Simulation summary

Na₃ScO₃ (Pm3̄m, No. 221) by PET-OMAD-S (machine-learned potential) => VRH shear modulus G 62.21 GPa, polycrystalline Young's modulus (Hill) 153.3 GPa, stiffness matrix element C11 195.2 GPa, stiffness matrix element C12 45.32 GPa, stiffness matrix element C44 54.92 GPa, Voigt-Reuss-Hill Poisson ratio ν_VRH 0.232
Sc₂MoGa₃ (R3̄m, No. 166) by PET-OMAD-S (machine-learned potential) => VRH shear modulus G 56.98 GPa, polycrystalline Young's modulus (Hill) 144.8 GPa, stiffness matrix element C11 162.2 GPa, stiffness matrix element C12 62.73 GPa, stiffness matrix element C13 72.41 GPa, stiffness matrix element C33 222.4 GPa
MgCaTe₂ (P4/mmm, No. 123) by PET-OMAD-S+D3(BJ) (machine-learned potential) => VRH shear modulus G 30.95 GPa, polycrystalline Young's modulus (Hill) 75.35 GPa, stiffness matrix element C11 84.93 GPa, stiffness matrix element C12 37.83 GPa, stiffness matrix element C13 10.76 GPa, stiffness matrix element C33 111.5 GPa
Ba₂IrNiO₆ (Fm3̄m, No. 225) by MACE-MPA-0 (machine-learned potential) => VRH shear modulus G 60.03 GPa, polycrystalline Young's modulus (Hill) 154.7 GPa, stiffness matrix element C11 185.0 GPa, stiffness matrix element C12 90.50 GPa, stiffness matrix element C44 70.45 GPa, Voigt-Reuss-Hill Poisson ratio ν_VRH 0.289
HgCdSSe (P6₃mc, No. 186) by PBEsol => VRH shear modulus G 15.27 GPa, polycrystalline Young's modulus (Hill) 41.96 GPa, stiffness matrix element C11 77.61 GPa, stiffness matrix element C12 48.91 GPa, stiffness matrix element C13 39.65 GPa, stiffness matrix element C33 86.77 GPa
CaMgSe₂ (R3̄m, No. 166) by PET-OMat-S+D3(BJ) (machine-learned potential) => VRH shear modulus G 36.78 GPa, polycrystalline Young's modulus (Hill) 91.03 GPa, stiffness matrix element C11 103.4 GPa, stiffness matrix element C12 32.89 GPa, stiffness matrix element C13 36.18 GPa, stiffness matrix element C33 102.5 GPa
SrMgGa₄ (P6/mmm, No. 191) by PET-MAD-S 1.6 (machine-learned potential) => VRH shear modulus G 18.75 GPa, polycrystalline Young's modulus (Hill) 50.10 GPa, stiffness matrix element C11 73.83 GPa, stiffness matrix element C12 54.44 GPa, stiffness matrix element C13 27.63 GPa, stiffness matrix element C33 91.61 GPa
SrRhFeB₂ (I4̄m2, No. 119) by SevenNet-l3i5 (machine-learned potential) => VRH shear modulus G 38.01 GPa, polycrystalline Young's modulus (Hill) 98.93 GPa, stiffness matrix element C11 168.1 GPa, stiffness matrix element C12 59.41 GPa, stiffness matrix element C13 45.56 GPa, stiffness matrix element C33 122.3 GPa
HfW2C2 (Immm) by SevenNet-l3i5 (machine-learned potential) => VRH shear modulus G 76.13 GPa, polycrystalline Young's modulus (Hill) 204.9 GPa, Voigt-Reuss-Hill Poisson ratio ν_VRH 0.346, isotropic aggregate VP 4.680 km s⁻¹, speed of sound (shear waves, polycrystal) 2.272 km s⁻¹, Debye temperature from elastic constants 324.6 K
ScVO₄ (scandium vanadate) (Cmcm, No. 63) by PET-MAD-S 1.6+D3(BJ) (machine-learned potential) => VRH shear modulus G 49.47 GPa, polycrystalline Young's modulus (Hill) 125.3 GPa, Voigt-Reuss-Hill Poisson ratio ν_VRH 0.267, isotropic aggregate VP 6.735 km s⁻¹, speed of sound (shear waves, polycrystal) 3.800 km s⁻¹, Debye temperature from elastic constants 536.4 K
Ti7Ge (Pm-3) by MACE-MPA-0 (machine-learned potential) => VRH shear modulus G 25.02 GPa, polycrystalline Young's modulus (Hill) 69.88 GPa, stiffness matrix element C11 139.3 GPa, stiffness matrix element C12 99.01 GPa, stiffness matrix element C44 28.94 GPa, Voigt-Reuss-Hill Poisson ratio ν_VRH 0.396
Ti₃InB (Pm3̄m, No. 221) by PET-MAD-S 1.6 (machine-learned potential) => VRH shear modulus G 97.71 GPa, polycrystalline Young's modulus (Hill) 237.8 GPa, stiffness matrix element C11 308.0 GPa, stiffness matrix element C12 56.03 GPa, stiffness matrix element C44 82.37 GPa, Voigt-Reuss-Hill Poisson ratio ν_VRH 0.217
W₃Mo₃Al₂ (P4̄m2, No. 115) by PET-OMat-S (machine-learned potential) => VRH shear modulus G 53.57 GPa, polycrystalline Young's modulus (Hill) 148.9 GPa, stiffness matrix element C11 333.7 GPa, stiffness matrix element C12 144.2 GPa, stiffness matrix element C13 195.7 GPa, stiffness matrix element C33 283.2 GPa
Ga₃As₂Sb (P3m1, No. 156) by PBEsol => VRH shear modulus G 35.55 GPa, polycrystalline Young's modulus (Hill) 89.35 GPa, stiffness matrix element C11 111.9 GPa, stiffness matrix element C12 39.38 GPa, stiffness matrix element C13 30.57 GPa, stiffness matrix element C33 126.3 GPa
TiVW₂N₂ (Imm2, No. 44) by PET-OMAD-S (machine-learned potential) => VRH shear modulus G 118.4 GPa, polycrystalline Young's modulus (Hill) 309.0 GPa, Voigt-Reuss-Hill Poisson ratio ν_VRH 0.304, isotropic aggregate VP 5.925 km s⁻¹, speed of sound (shear waves, polycrystal) 3.143 km s⁻¹, Debye temperature from elastic constants 464.4 K
CaMg₂SbAs (P3m1, No. 156) by r2SCAN => VRH shear modulus G 33.72 GPa, polycrystalline Young's modulus (Hill) 82.17 GPa, stiffness matrix element C11 95.97 GPa, stiffness matrix element C12 33.12 GPa, stiffness matrix element C13 24.26 GPa